Relaxed structures from a DFT study of SiH3CH3 adsorbed on Ni-terminated δ-Ni2Si(100) (axes b < a < c) precovered with 7.6 CH3 per nm²

They can include metastable forms and reference structures, such as a clean host or a free molecule. Learned potentials proposed many of the starting structures, and made any amorphous part.

A slab (C9H30Ni48Si25), relaxed in rev-vdW-DF2 with the first 32 atoms held:
112
Lattice="10.2355 0 0 -0.551 10.2207 0 0 0 27.5" pbc="T T F"
Ni 0.311 1.679 6
Ni 7.85 4.234 6
Ni 5.154 6.789 6
Ni 2.457 9.344 6
Ni 4.737 0.949 6.646
Ni 2.041 3.504 6.646
Ni 9.58 6.059 6.646
Ni 6.883 8.614 6.646
Si 9.008 0.055 6.872
Si 6.311 2.61 6.872
Si 3.615 5.165 6.872
Si 0.918 7.72 6.872
Si 2.542 1.332 7.232
Si -0.155 3.887 7.232
Si 7.384 6.443 7.232
Si 4.687 8.998 7.232
Ni 8.507 2.226 7.459
Ni 5.81 4.782 7.459
Ni 3.114 7.337 7.459
Ni 0.417 9.892 7.459
Ni 6.777 0.401 8.104
Ni 4.081 2.956 8.104
Ni 1.384 5.511 8.104
Ni 8.923 8.067 8.104
Ni 0.762 2.154 8.508
Ni 8.3 4.709 8.508
Ni 5.604 7.264 8.508
Ni 2.907 9.819 8.508
Ni 9.268 0.329 9.154
Ni 6.571 2.884 9.154
Ni 3.874 5.439 9.154
Ni 1.178 7.994 9.154
Si 4.99 1.212 9.321
Si 7.126 8.872 9.324
Si 2.286 3.78 9.353
Si 9.837 6.309 9.364
Si 8.762 2.489 9.765
Si 6.03 5.036 9.788
Si 3.338 7.589 9.781
Si 0.667 10.149 9.751
Ni 2.796 1.603 9.938
Ni 0.079 4.124 10.022
Ni 7.631 6.691 9.959
Ni 4.92 9.245 9.958
Ni 7.202 0.856 10.518
Ni 4.488 3.405 10.578
Ni 1.809 5.944 10.611
Ni 9.383 8.52 10.55
Ni 0.425 1.693 11.014
Ni 7.859 4.314 11.002
Ni 5.194 6.864 10.983
Ni 2.482 9.437 10.995
Ni 4.731 0.927 11.56
Ni 2.054 3.474 11.611
Ni 9.568 5.995 11.637
Ni 6.859 8.575 11.567
Si 8.993 0.002 11.928
Si 6.283 2.579 12.006
Si 0.856 7.643 12.024
Ni 8.508 2.197 12.141
Si 3.516 5.111 12.121
Ni 3.076 7.337 12.196
Ni 5.744 4.802 12.255
Si 2.576 1.336 12.357
Si -0.095 3.896 12.427
Si 7.406 6.463 12.358
Si 4.711 9.023 12.359
Ni 0.446 9.863 12.389
Ni 6.826 0.373 12.888
Ni 8.959 8.137 12.91
Ni 4.28 2.948 13.064
Ni 1.364 5.576 13.203
H 0.945 10.118 13.814
H 8.64 2.123 13.926
C 9.312 3.039 13.977
H 3.007 7.678 14
C 3.851 8.421 13.988
H 5.751 5.298 14.132
C 6.646 5.96 14.069
C 2.684 1.861 14.265
H 3.403 9.334 14.405
H 1.619 1.971 14.507
H 8.727 3.788 14.521
H 9.32 5.731 14.54
H 6.328 6.919 14.502
H 8.705 8.098 14.47
H -0.098 2.682 14.608
H 3.117 2.836 14.581
H 3.772 5.479 14.562
Si -0.39 9.365 14.568
C 5.388 3.032 14.732
H 6.473 3.181 14.678
H 7.414 5.503 14.707
H 4.608 8.017 14.672
C 6.783 0.027 14.805
C 2.691 5.447 14.753
C 0.143 5.677 14.794
H 3.137 1.079 14.892
H 6.649 9.258 15.042
H 9.589 0.295 15.064
H 5.767 0.102 15.215
H 5.196 2.06 15.201
H 7.413 0.804 15.268
H 4.948 3.835 15.345
H 2.452 4.508 15.269
H 0.422 6.602 15.301
H 2.453 6.281 15.425
H 0.339 4.826 15.459
H 1.549 8.276 15.803
C 0.682 8.9 16.054
H 1.056 9.837 16.498
H 0.085 8.381 16.819

A slab (C9H30Ni48Si25), relaxed in rev-vdW-DF2 with the first 32 atoms held:
112
Lattice="10.2355 0 0 -0.551 10.2207 0 0 0 27.5" pbc="T T F"
Ni 0.311 1.679 6
Ni 7.85 4.234 6
Ni 5.154 6.789 6
Ni 2.457 9.344 6
Ni 4.737 0.949 6.646
Ni 2.041 3.504 6.646
Ni 9.58 6.059 6.646
Ni 6.883 8.614 6.646
Si 9.008 0.055 6.872
Si 6.311 2.61 6.872
Si 3.615 5.165 6.872
Si 0.918 7.72 6.872
Si 2.542 1.332 7.232
Si -0.155 3.887 7.232
Si 7.384 6.443 7.232
Si 4.687 8.998 7.232
Ni 8.507 2.226 7.459
Ni 5.81 4.782 7.459
Ni 3.114 7.337 7.459
Ni 0.417 9.892 7.459
Ni 6.777 0.401 8.104
Ni 4.081 2.956 8.104
Ni 1.384 5.511 8.104
Ni 8.923 8.067 8.104
Ni 0.762 2.154 8.508
Ni 8.3 4.709 8.508
Ni 5.604 7.264 8.508
Ni 2.907 9.819 8.508
Ni 9.268 0.329 9.154
Ni 6.571 2.884 9.154
Ni 3.874 5.439 9.154
Ni 1.178 7.994 9.154
Si 4.976 1.216 9.324
Si 2.294 3.757 9.324
Si 9.818 6.326 9.326
Si 7.136 8.867 9.325
Si 8.737 2.47 9.779
Si 6.063 5.048 9.78
Si 3.344 7.58 9.78
Si 0.669 10.158 9.78
Ni 0.087 4.143 9.924
Ni 4.929 9.254 9.922
Ni 2.772 1.576 10.013
Ni 7.614 6.686 10.015
Ni 7.187 0.835 10.533
Ni 4.514 3.411 10.523
Ni 1.793 5.945 10.531
Ni 9.356 8.522 10.523
Ni 0.316 1.782 11.031
Ni 7.953 4.244 11.032
Ni 5.161 6.892 11.03
Ni 2.56 9.356 11.032
Ni 4.742 0.925 11.568
Ni 2.014 3.506 11.567
Ni 9.583 6.036 11.57
Ni 6.854 8.62 11.568
Si 8.977 0.011 12.005
Si 6.267 2.578 12.011
Si 3.585 5.117 12.002
Si 0.872 7.688 12.014
Ni 5.82 4.792 12.173
Ni 0.427 9.903 12.172
Si 2.591 1.387 12.411
Ni 8.48 2.197 12.372
Si -0.149 3.896 12.354
Si 7.433 6.498 12.413
Ni 3.087 7.305 12.365
Si 4.692 9.008 12.353
Ni 4.116 2.995 12.909
Ni 8.952 8.111 12.907
Ni 6.868 0.501 12.99
Ni 1.475 5.606 12.985
C 1.857 0.617 14.041
H 5.936 4.895 14.037
C 6.697 5.726 14.042
H 0.538 10.011 14.036
C 0.123 4.198 14.267
H 3.295 7.436 14.335
C 4.961 9.304 14.268
C 7.881 1.551 14.438
H 8.659 2.342 14.352
C 2.514 6.647 14.421
H 2.707 0.213 14.608
H 1.391 1.438 14.603
H 0.839 4.991 14.622
H 7.546 5.33 14.617
H 6.22 6.545 14.599
H 5.677 10.096 14.623
H 0.492 3.272 14.73
H 9.398 4.488 14.716
H 5.33 8.376 14.727
H 3.999 9.592 14.716
C 4.024 2.9 14.856
C 8.823 8.051 14.852
H 8.354 0.736 15.007
H 7.058 2.007 15.011
H 2.986 5.827 14.985
H 1.695 7.101 14.997
H 4.308 1.9 15.22
H 3.011 3.137 15.217
H 9.188 7.084 15.234
H 7.79 8.205 15.201
H 4.728 3.639 15.275
H 9.452 8.858 15.264
H 1.22 9.088 16.608
H 0.604 6.108 17.136
H 2.696 8.34 17.266
C 1.672 8.657 17.513
Si 0.656 7.209 18.147
H 1.733 9.449 18.273
H 9.492 7.633 18.448
H 1.263 6.657 19.395

A slab (C9H30Ni48Si25), relaxed in rev-vdW-DF2 with the first 32 atoms held:
112
Lattice="10.2355 0 0 -0.551 10.2207 0 0 0 27.5" pbc="T T F"
Ni 0.311 1.679 6
Ni 7.85 4.234 6
Ni 5.154 6.789 6
Ni 2.457 9.344 6
Ni 4.737 0.949 6.646
Ni 2.041 3.504 6.646
Ni 9.58 6.059 6.646
Ni 6.883 8.614 6.646
Si 9.008 0.055 6.872
Si 6.311 2.61 6.872
Si 3.615 5.165 6.872
Si 0.918 7.72 6.872
Si 2.542 1.332 7.232
Si -0.155 3.887 7.232
Si 7.384 6.443 7.232
Si 4.687 8.998 7.232
Ni 8.507 2.226 7.459
Ni 5.81 4.782 7.459
Ni 3.114 7.337 7.459
Ni 0.417 9.892 7.459
Ni 6.777 0.401 8.104
Ni 4.081 2.956 8.104
Ni 1.384 5.511 8.104
Ni 8.923 8.067 8.104
Ni 0.762 2.154 8.508
Ni 8.3 4.709 8.508
Ni 5.604 7.264 8.508
Ni 2.907 9.819 8.508
Ni 9.268 0.329 9.154
Ni 6.571 2.884 9.154
Ni 3.874 5.439 9.154
Ni 1.178 7.994 9.154
Si 4.989 1.212 9.358
Si 2.289 3.771 9.36
Si 9.829 6.324 9.37
Si 7.134 8.878 9.366
Si 8.744 2.474 9.783
Si 6.046 5.03 9.786
Si 3.347 7.585 9.785
Si 0.652 10.139 9.787
Ni 2.779 1.585 9.962
Ni 0.081 4.139 9.979
Ni 7.618 6.692 9.981
Ni 4.924 9.248 9.975
Ni 7.198 0.842 10.559
Ni 4.5 3.399 10.553
Ni 1.8 5.957 10.562
Ni 9.344 8.506 10.559
Ni 0.375 1.743 10.98
Ni 7.91 4.29 10.98
Ni 5.207 6.848 10.983
Ni 2.521 9.411 10.979
Ni 4.704 0.929 11.614
Ni 2.015 3.476 11.616
Ni 9.539 6.026 11.626
Ni 6.842 8.585 11.62
Si 6.255 2.547 12.092
Si 3.558 5.108 12.094
Si 0.847 7.651 12.118
Si 8.396 10.209 12.098
Ni 8.494 2.204 12.216
Ni 5.804 4.768 12.219
Ni 3.09 7.323 12.221
Ni 0.406 9.875 12.219
Si 2.559 1.358 12.372
Si -0.142 3.902 12.404
Si 7.396 6.467 12.408
Si 4.692 9.021 12.397
Ni 6.783 0.428 12.953
Ni 4.117 3.003 12.959
Ni 1.398 5.52 12.953
Ni 8.931 8.103 12.956
C 1.877 0.634 14.04
H 8.627 2.309 14.084
C 9.379 3.15 14.054
H 5.987 4.841 14.102
C 6.697 5.713 14.063
H 3.232 7.44 14.087
C 3.991 8.274 14.051
H 0.581 10.007 14.088
H 2.753 0.277 14.596
H 1.413 1.47 14.58
H 0.008 2.78 14.621
H 8.912 3.977 14.603
H 7.58 5.389 14.632
H 6.195 6.525 14.604
H 4.857 7.9 14.612
H 3.531 9.102 14.605
C 6.638 0.399 14.893
C 4.181 3.119 14.905
C 1.326 5.375 14.892
C 8.813 8.156 14.898
H 5.595 0.547 15.207
H 5.179 2.81 15.248
H 3.981 4.155 15.218
H 1.634 4.367 15.206
H 0.304 5.581 15.242
H 7.798 7.924 15.25
H 9.085 9.163 15.248
H 7.258 1.205 15.318
H 2.013 6.117 15.329
H 9.526 7.419 15.297
H 6.458 9.65 15.256
H 3.424 2.456 15.351
H 1.532 8.434 16.363
H 0.492 0.819 16.811
H 3.435 0.048 17.161
Si 1.704 9.406 17.485
C 0.711 0.23 17.714
H 9.522 9.815 17.92
H 0.834 0.929 18.553
H 2.013 8.637 18.726

A slab (C9H30Ni48Si25), relaxed in rev-vdW-DF2 with the first 32 atoms held:
112
Lattice="10.2355 0 0 -0.551 10.2207 0 0 0 27.5" pbc="T T F"
Ni 0.311 1.679 6
Ni 7.85 4.234 6
Ni 5.154 6.789 6
Ni 2.457 9.344 6
Ni 4.737 0.949 6.646
Ni 2.041 3.504 6.646
Ni 9.58 6.059 6.646
Ni 6.883 8.614 6.646
Si 9.008 0.055 6.872
Si 6.311 2.61 6.872
Si 3.615 5.165 6.872
Si 0.918 7.72 6.872
Si 2.542 1.332 7.232
Si -0.155 3.887 7.232
Si 7.384 6.443 7.232
Si 4.687 8.998 7.232
Ni 8.507 2.226 7.459
Ni 5.81 4.782 7.459
Ni 3.114 7.337 7.459
Ni 0.417 9.892 7.459
Ni 6.777 0.401 8.104
Ni 4.081 2.956 8.104
Ni 1.384 5.511 8.104
Ni 8.923 8.067 8.104
Ni 0.762 2.154 8.508
Ni 8.3 4.709 8.508
Ni 5.604 7.264 8.508
Ni 2.907 9.819 8.508
Ni 9.268 0.329 9.154
Ni 6.571 2.884 9.154
Ni 3.874 5.439 9.154
Ni 1.178 7.994 9.154
Si 4.976 1.216 9.324
Si 2.294 3.757 9.324
Si 9.818 6.326 9.325
Si 7.136 8.867 9.324
Si 8.737 2.47 9.779
Si 6.063 5.048 9.78
Si 3.344 7.579 9.78
Si 0.669 10.158 9.78
Ni 0.087 4.143 9.923
Ni 4.929 9.253 9.923
Ni 2.773 1.576 10.013
Ni 7.615 6.686 10.014
Ni 7.187 0.834 10.533
Ni 4.513 3.413 10.524
Ni 1.794 5.944 10.532
Ni 9.356 8.523 10.523
Ni 0.316 1.783 11.03
Ni 7.953 4.245 11.032
Ni 5.159 6.892 11.031
Ni 2.56 9.355 11.031
Ni 4.743 0.924 11.568
Ni 2.015 3.509 11.567
Ni 9.584 6.033 11.569
Ni 6.856 8.618 11.567
Si 8.977 0.009 12.006
Si 6.268 2.577 12.011
Si 3.585 5.12 12.009
Si 0.873 7.687 12.009
Ni 5.821 4.792 12.173
Ni 0.426 9.903 12.171
Si 2.593 1.389 12.406
Ni 8.48 2.197 12.371
Si -0.147 3.895 12.354
Si 7.434 6.496 12.412
Ni 3.085 7.308 12.369
Si 4.694 9.006 12.352
Ni 4.117 2.995 12.911
Ni 8.956 8.107 12.907
Ni 6.87 0.498 12.99
Ni 1.477 5.608 12.989
C 1.857 0.614 14.03
H 5.927 4.902 14.037
C 6.7 5.723 14.042
H 0.533 10.013 14.029
H 8.646 2.356 14.349
C 0.129 4.187 14.269
C 4.971 9.3 14.264
C 7.881 1.552 14.438
C 2.481 6.668 14.435
H 3.244 7.474 14.351
H 2.703 0.202 14.595
H 1.395 1.434 14.597
H 0.865 4.962 14.623
H 7.547 5.312 14.608
H 6.237 6.545 14.604
H 5.703 10.078 14.619
H 0.483 3.25 14.724
H 9.41 4.49 14.722
H 5.327 8.365 14.72
H 4.017 9.602 14.719
C 4.024 2.891 14.858
C 8.855 8.018 14.852
H 8.368 0.744 15.005
H 7.053 1.997 15.012
H 2.965 5.862 15.009
H 1.648 7.113 15.001
H 4.307 1.888 15.217
H 3.01 3.125 15.219
H 9.156 7.022 15.213
H 7.838 8.235 15.214
H 4.729 3.628 15.279
H 9.543 8.772 15.27
H 2.667 9.232 16.742
H 0.365 7.241 17.231
H 1.103 0.063 17.266
Si 1.591 9.337 17.776
C 0.849 7.65 18.129
H 1.624 6.942 18.457
H 0.089 7.717 18.92
H 2.196 9.923 19.009

A slab (C9H30Ni48Si25), relaxed in rev-vdW-DF2 with the first 32 atoms held:
112
Lattice="10.2355 0 0 -0.551 10.2207 0 0 0 27.5" pbc="T T F"
Ni 0.311 1.679 6
Ni 7.85 4.234 6
Ni 5.154 6.789 6
Ni 2.457 9.344 6
Ni 4.737 0.949 6.646
Ni 2.041 3.504 6.646
Ni 9.58 6.059 6.646
Ni 6.883 8.614 6.646
Si 9.008 0.055 6.872
Si 6.311 2.61 6.872
Si 3.615 5.165 6.872
Si 0.918 7.72 6.872
Si 2.542 1.332 7.232
Si -0.155 3.887 7.232
Si 7.384 6.443 7.232
Si 4.687 8.998 7.232
Ni 8.507 2.226 7.459
Ni 5.81 4.782 7.459
Ni 3.114 7.337 7.459
Ni 0.417 9.892 7.459
Ni 6.777 0.401 8.104
Ni 4.081 2.956 8.104
Ni 1.384 5.511 8.104
Ni 8.923 8.067 8.104
Ni 0.762 2.154 8.508
Ni 8.3 4.709 8.508
Ni 5.604 7.264 8.508
Ni 2.907 9.819 8.508
Ni 9.268 0.329 9.154
Ni 6.571 2.884 9.154
Ni 3.874 5.439 9.154
Ni 1.178 7.994 9.154
Si 4.987 1.214 9.329
Si 9.839 6.308 9.338
Si 7.128 8.87 9.341
Si 2.29 3.781 9.45
Si 8.763 2.491 9.773
Si 5.998 5.039 9.778
Si 3.367 7.559 9.794
Si 0.661 10.153 9.776
Ni 7.627 6.689 9.926
Ni 4.929 9.256 9.942
Ni 2.781 1.582 9.964
Ni 0.075 4.128 10.036
Ni 7.21 0.85 10.523
Ni 4.468 3.312 10.535
Ni 1.787 5.946 10.54
Ni 9.367 8.525 10.532
Ni 0.471 1.774 11.048
Ni 7.773 4.313 11.031
Ni 5.275 6.923 10.984
Ni 2.522 9.364 10.991
Ni 4.737 0.904 11.571
Ni 9.468 6.024 11.572
Ni 6.912 8.569 11.605
Ni 2.175 3.605 11.741
Si 9.026 0.007 11.947
Si 0.907 7.667 11.925
Si 6.277 2.621 11.968
Ni 8.498 2.189 12.141
Ni 5.517 4.844 12.13
Ni 3.135 7.179 12.199
Si 4.707 8.981 12.331
Ni 0.485 9.898 12.345
Si 2.594 1.394 12.385
Si -0.143 3.889 12.396
Si 7.342 6.407 12.435
Ni 6.83 0.343 12.884
Ni 1.221 5.592 12.938
Ni 9.041 8.115 12.885
Ni 4.335 2.897 13.099
Si 3.464 5.106 13.23
H 1.044 10.033 13.77
H 8.591 2.182 13.956
C 9.284 3.079 13.98
H 2.97 7.717 13.963
C 3.847 8.424 13.966
C 2.706 1.816 14.328
C 7.026 6.02 14.294
H 8.806 8.089 14.449
H 3.417 9.36 14.352
H 8.729 3.861 14.51
H 6.476 5.085 14.459
Si -0.298 9.333 14.545
H 1.644 1.963 14.565
H -0.117 2.723 14.598
H 6.627 2.887 14.588
H 3.194 2.741 14.701
C 5.541 2.806 14.7
H 6.461 6.856 14.733
H 4.583 8.016 14.668
C 0.686 5.477 14.819
H 7.992 5.951 14.815
C 6.336 10.082 14.771
H 3.112 0.974 14.906
H 9.838 5.601 14.925
H 6.756 9.082 14.941
H 9.706 0.28 15.045
H 5.311 1.816 15.108
C 3.687 5.413 15.133
H 7.545 0.611 15.241
H 5.34 10.142 15.231
H 0.995 4.539 15.302
H 1.18 6.314 15.321
H 5.202 3.585 15.392
H 4.743 5.535 15.399
H 3.151 6.309 15.462
H 3.279 4.567 15.705
H 1.636 8.224 15.754
C 0.751 8.812 16.026
H 1.093 9.723 16.541
H 0.15 8.223 16.735

A slab (C9H30Ni48Si25), relaxed in rev-vdW-DF2 with the first 32 atoms held:
112
Lattice="10.2355 0 0 -0.551 10.2207 0 0 0 27.5" pbc="T T F"
Ni 0.311 1.679 6
Ni 7.85 4.234 6
Ni 5.154 6.789 6
Ni 2.457 9.344 6
Ni 4.737 0.949 6.646
Ni 2.041 3.504 6.646
Ni 9.58 6.059 6.646
Ni 6.883 8.614 6.646
Si 9.008 0.055 6.872
Si 6.311 2.61 6.872
Si 3.615 5.165 6.872
Si 0.918 7.72 6.872
Si 2.542 1.332 7.232
Si -0.155 3.887 7.232
Si 7.384 6.443 7.232
Si 4.687 8.998 7.232
Ni 8.507 2.226 7.459
Ni 5.81 4.782 7.459
Ni 3.114 7.337 7.459
Ni 0.417 9.892 7.459
Ni 6.777 0.401 8.104
Ni 4.081 2.956 8.104
Ni 1.384 5.512 8.104
Ni 8.923 8.067 8.104
Ni 0.762 2.154 8.508
Ni 8.3 4.709 8.508
Ni 5.604 7.264 8.508
Ni 2.907 9.82 8.508
Ni 9.268 0.329 9.154
Ni 6.571 2.884 9.154
Ni 3.874 5.439 9.154
Ni 1.178 7.994 9.154
Si 4.977 1.215 9.322
Si 2.294 3.757 9.322
Si 9.818 6.326 9.325
Si 7.137 8.867 9.327
Si 8.737 2.469 9.78
Si 6.063 5.048 9.78
Si 3.343 7.58 9.779
Si 0.669 10.158 9.78
Ni 0.087 4.143 9.922
Ni 4.93 9.253 9.923
Ni 2.773 1.576 10.009
Ni 7.615 6.686 10.017
Ni 7.188 0.833 10.533
Ni 4.514 3.413 10.522
Ni 1.793 5.946 10.533
Ni 9.356 8.522 10.525
Ni 0.317 1.782 11.029
Ni 7.953 4.244 11.033
Ni 5.158 6.893 11.03
Ni 2.561 9.355 11.033
Ni 4.746 0.926 11.565
Ni 2.015 3.508 11.565
Ni 9.586 6.034 11.569
Ni 6.855 8.617 11.571
Si 8.976 0.006 12.009
Si 6.27 2.58 12.011
Si 3.584 5.119 12.002
Si 0.875 7.688 12.017
Ni 5.82 4.795 12.172
Ni 0.426 9.904 12.172
Si 2.597 1.387 12.399
Ni 8.482 2.195 12.37
Si -0.147 3.894 12.354
Si 7.435 6.497 12.414
Ni 3.087 7.307 12.372
Si 4.692 9.008 12.356
Ni 4.118 2.997 12.907
Ni 8.96 8.104 12.911
Ni 6.866 0.501 12.99
Ni 1.476 5.606 12.988
C 1.861 0.624 14.029
H 5.914 4.914 14.036
C 6.696 5.726 14.042
H 0.527 10.033 14.036
C 0.123 4.19 14.269
C 4.956 9.308 14.27
C 7.882 1.545 14.439
H 8.676 2.321 14.355
C 2.503 6.643 14.435
H 3.28 7.435 14.351
H 2.706 0.211 14.595
H 1.413 1.461 14.582
H 0.834 4.988 14.623
H 7.538 5.307 14.609
H 6.241 6.553 14.605
H 5.661 10.111 14.624
H 0.499 3.264 14.728
H 9.395 4.471 14.717
H 5.334 8.384 14.731
H 3.991 9.585 14.717
C 4.027 2.901 14.853
C 8.88 7.996 14.857
H 8.34 0.72 15.007
H 7.066 2.013 15.012
H 2.981 5.822 14.992
H 1.686 7.095 15.017
H 4.316 1.903 15.216
H 3.012 3.13 15.215
H 9.129 6.985 15.215
H 7.879 8.271 15.225
H 4.726 3.645 15.272
H 9.618 8.704 15.27
H 0.109 0.943 16.574
H 1.642 8.895 16.777
H 3.046 0.835 17.447
C 0.28 0.538 17.581
Si 1.451 10.026 17.737
H 9.196 9.995 17.77
H 0.138 1.354 18.304
H 1.675 9.503 19.118

A slab (C9H30Ni48Si25), relaxed in rev-vdW-DF2 with the first 32 atoms held:
112
Lattice="10.2355 0 0 -0.551 10.2207 0 0 0 25" pbc="T T F"
Ni 0.311 1.679 6
Ni 7.85 4.234 6
Ni 5.154 6.789 6
Ni 2.457 9.344 6
Ni 4.737 0.949 6.646
Ni 2.041 3.504 6.646
Ni 9.58 6.059 6.646
Ni 6.883 8.614 6.646
Si 9.008 0.055 6.872
Si 6.311 2.61 6.872
Si 3.615 5.165 6.872
Si 0.918 7.72 6.872
Si 2.542 1.332 7.232
Si -0.155 3.887 7.232
Si 7.384 6.443 7.232
Si 4.687 8.998 7.232
Ni 8.507 2.226 7.459
Ni 5.81 4.782 7.459
Ni 3.114 7.337 7.459
Ni 0.417 9.892 7.459
Ni 6.777 0.401 8.104
Ni 4.081 2.956 8.104
Ni 1.384 5.511 8.104
Ni 8.923 8.067 8.104
Ni 0.762 2.154 8.508
Ni 8.3 4.709 8.508
Ni 5.604 7.264 8.508
Ni 2.907 9.819 8.508
Ni 9.268 0.329 9.154
Ni 6.571 2.884 9.154
Ni 3.874 5.439 9.154
Ni 1.178 7.994 9.154
Si 4.979 1.208 9.284
Si 2.283 3.756 9.275
Si 7.143 8.869 9.33
Si 9.82 6.331 9.382
Si 8.749 2.476 9.772
Si 6.077 5.061 9.759
Si 3.344 7.584 9.767
Si 0.662 10.14 9.795
Ni 0.085 4.149 9.948
Ni 4.937 9.252 9.92
Ni 2.774 1.572 9.959
Ni 7.626 6.701 10.02
Ni 7.196 0.838 10.523
Ni 4.509 3.412 10.482
Ni 1.772 5.963 10.535
Ni 9.363 8.519 10.622
Ni 0.326 1.75 11.046
Ni 7.96 4.267 11.025
Ni 5.18 6.919 11.013
Ni 2.553 9.349 11.024
Ni 4.741 0.93 11.518
Ni 2.039 3.495 11.504
Ni 6.887 8.652 11.592
Ni 9.563 6.051 11.668
Si 6.266 2.594 11.897
Si 3.591 5.13 11.887
Si 9.011 0.06 11.974
Si 0.892 7.668 12.048
Ni 5.799 4.791 12.122
Si 2.604 1.375 12.336
Si 4.694 9.027 12.336
Ni 0.431 9.859 12.25
Ni 8.472 2.222 12.365
Si -0.093 3.849 12.352
Si 7.347 6.505 12.401
Ni 3.105 7.306 12.357
Ni 4.11 3.007 12.855
Ni 6.832 0.559 12.975
Ni 1.573 5.545 12.994
Ni 8.946 8.031 13.175
H 5.647 4.972 13.927
C 2.111 0.518 13.985
C 6.502 5.712 13.99
H 7.983 8.974 13.976
H 0.935 9.8 14.009
H 8.262 2.756 14.238
C 0.403 3.863 14.244
C 5.016 9.301 14.245
C 7.478 1.967 14.349
H 9.143 5.693 14.339
H 3.487 7.305 14.288
H 3.069 0.178 14.396
H 0.849 2.88 14.431
C 2.688 6.537 14.409
H 6.058 6.556 14.538
H 1.163 4.606 14.61
H 7.256 5.211 14.604
H 5.69 10.14 14.585
H 1.633 1.213 14.684
H 6.566 2.498 14.651
C 9.261 6.718 14.678
H 5.471 8.393 14.663
C 4.002 2.914 14.803
H 4.069 9.51 14.763
H 9.772 4.006 14.903
H 3.185 5.69 14.907
H 9.725 0.609 15.048
H 0.038 6.837 15.074
H 1.946 6.997 15.078
H 7.841 1.335 15.168
H 4.349 1.932 15.162
H 2.979 3.078 15.173
H 4.654 3.692 15.237
Si 9.006 9.363 15.249
H 8.53 6.876 15.483
H 0.091 8.885 15.762
H 6.85 9.741 16.497
C 7.753 9.134 16.648
H 7.437 8.091 16.79
H 8.23 9.468 17.582

A slab (C9H30Ni48Si25), relaxed in rev-vdW-DF2 with the first 32 atoms held:
112
Lattice="10.2355 0 0 -0.551 10.2207 0 0 0 25" pbc="T T F"
Ni 0.311 1.679 6
Ni 7.85 4.234 6
Ni 5.154 6.789 6
Ni 2.457 9.344 6
Ni 4.737 0.949 6.646
Ni 2.041 3.504 6.646
Ni 9.58 6.059 6.646
Ni 6.883 8.614 6.646
Si 9.008 0.055 6.872
Si 6.311 2.61 6.872
Si 3.615 5.165 6.872
Si 0.918 7.72 6.872
Si 2.542 1.332 7.232
Si -0.155 3.887 7.232
Si 7.384 6.443 7.232
Si 4.687 8.998 7.232
Ni 8.507 2.226 7.459
Ni 5.81 4.782 7.459
Ni 3.114 7.337 7.459
Ni 0.417 9.892 7.459
Ni 6.777 0.401 8.104
Ni 4.081 2.956 8.104
Ni 1.384 5.511 8.104
Ni 8.923 8.067 8.104
Ni 0.762 2.154 8.508
Ni 8.3 4.709 8.508
Ni 5.604 7.264 8.508
Ni 2.907 9.819 8.508
Ni 9.268 0.329 9.154
Ni 6.571 2.884 9.154
Ni 3.874 5.439 9.154
Ni 1.178 7.994 9.154
Si 4.977 1.223 9.33
Si 9.817 6.315 9.276
Si 7.129 8.868 9.284
Si 2.3 3.758 9.384
Si 8.743 2.481 9.772
Si 6.047 5.04 9.793
Si 3.348 7.582 9.768
Si 0.683 10.175 9.757
Ni 0.095 4.143 9.946
Ni 4.93 9.262 9.916
Ni 2.786 1.588 10.026
Ni 7.611 6.687 9.962
Ni 7.192 0.845 10.522
Ni 1.813 5.927 10.533
Ni 9.356 8.52 10.483
Ni 4.513 3.42 10.622
Ni 0.339 1.798 11.026
Ni 7.926 4.252 11.043
Ni 5.156 6.889 11.023
Ni 2.59 9.38 11.012
Ni 9.574 6.06 11.506
Ni 6.865 8.622 11.519
Ni 4.775 0.956 11.591
Ni 2.037 3.492 11.67
Si 8.998 0.014 11.89
Si 0.885 7.7 11.891
Si 6.316 2.608 11.978
Si 3.571 5.145 12.04
Ni 0.433 9.889 12.116
Ni 5.786 4.794 12.239
Si 7.425 6.514 12.338
Si 4.719 9.014 12.339
Si 2.619 1.306 12.414
Ni 8.507 2.197 12.371
Si -0.191 3.95 12.351
Ni 3.088 7.333 12.353
Ni 8.972 8.104 12.857
Ni 6.933 0.469 12.972
Ni 1.414 5.708 12.992
Ni 4.032 2.997 13.173
H 0.621 9.727 13.917
C 1.856 0.405 13.988
H 5.71 5.254 14.003
C 6.588 5.967 13.983
H 5.115 2.225 14.089
H 9.074 1.988 14.244
C -0.213 4.452 14.243
C 4.971 9.36 14.25
H 3.085 7.682 14.307
C 8.308 1.182 14.352
H 1.678 3.037 14.373
H 9.018 4.85 14.418
C 2.346 6.856 14.416
H 6.157 6.892 14.384
H 2.721 0.011 14.543
H 1.305 1.124 14.602
H 0.488 5.25 14.61
H 5.751 10.105 14.585
H 8.866 0.286 14.652
C 2.71 3.192 14.672
H 7.318 5.56 14.691
H 4.03 9.745 14.663
C 8.887 7.986 14.805
H 5.255 8.437 14.774
H -0.035 3.596 14.908
H 1.479 7.313 14.917
H 2.804 4.2 15.087
H 2.831 6.123 15.078
H 7.666 1.519 15.174
H 6.911 3.404 15.215
H 9.121 6.976 15.175
H 7.884 8.265 15.166
H 9.62 8.689 15.239
H 2.937 2.447 15.449
Si 5.462 3.11 15.384
H 4.816 4.386 15.793
H 5.846 0.946 16.601
C 5.251 1.853 16.772
H 4.205 1.552 16.923
H 5.603 2.317 17.707
